{"compound": "Ge3Se2O4", "space_group": "P1", "method": "r²SCAN", "remark": "doubtful: the cell and its end members may not have kept one structure", "ΔE_mix vs. P3121 GeO2 and P3121 GeSe2 [meV atom⁻¹]": 69.33}